Computed values

| Formula | Space group | Method | Remark | Crystal density [g/cm3] | measured |
|---|---|---|---|---|---|
| CsMgAsO4·6H2O | F-43m | DFT-r2SCAN | elastically unstable | 2.55 | density = 2.54 g/cm³ (291.35 K) |
| Ba4O9Ta2 | C2/c, No. 15 | DFT-r2SCAN | - | 7.02 | - |
| InMo4S8 | F-43m, No. 216 | DFT-r2SCAN | - | 5.11 | - |
| AuNbPdTa | P4mm, No. 99 | DFT-r2SCAN | elastically unstable | 14.1 | - |
| In5Sn | R32, No. 155 | DFT-r2SCAN | - | 7.20 | - |
| Pt3Si4 | C2/m, No. 12 | DFT-r2SCAN | - | 10.4 | - |
| CuFeGa2Pd4 | P4/mmm, No. 123 | DFT-r2SCAN | elastically unstable | 10.2 | - |
| Cu3GaF8 | C2 | DFT-r2SCAN | elastically unstable | 4.43 | - |
| Na2O7V2Zn | P-421m, No. 113 | DFT-r2SCAN | - | 3.14 | - |
| Er5Tl3 | P63/mcm, No. 193 | DFT-r2SCAN | - | 10.8 | - |
| Fe3Al2 | Fdd2 | DFT-r2SCAN | - | 5.81 | - |
| Ge3Pt4SbY2 | P-4m2, No. 115 | DFT-r2SCAN | - | 11.2 | - |
| LaSn2Zn2 | I4/mmm, No. 139 | DFT-r2SCAN | - | 7.05 | - |
| La2Zn3Al | Fmmm | DFT-r2SCAN | - | 5.86 | - |
| O4TiV | P2/c, No. 13 | r2SCAN+U | - | 4.49 | - |
| AuBa3Sr3Zn2 | Imm2, No. 44 | DFT-r2SCAN | - | 4.67 | - |
| Cu3F2O6Se2 | C2/m, No. 12 | r2SCAN+rVV10 | elastically unstable | 4.75 | - |
| NiAl6 | Cmcm | DFT-r2SCAN | - | 3.49 | - |
| B2 InRh | - | DFT-r2SCAN | elastically unstable | 11 | - |
| Au4Si3SnSr2 | P-4m2, No. 115 | DFT-r2SCAN | - | 9.13 | - |
| Cs3FeSe3 | Cmce, No. 64 | r2SCAN+rVV10 | - | 4.46 | - |
| Au2BaO2 | I41/amd, No. 141 | DFT-r2SCAN | - | 9.77 | - |
| AgCuLa2O2Se2 | P-4m2, No. 115 | DFT-r2SCAN | - | 6.92 | - |
| Co3GeZr2 | P63/mmc, No. 194 | DFT-r2SCAN | - | 8.48 | - |